## CaLa3 (Pm-3m)
DFT-PBEsol results
K0: 26 GPa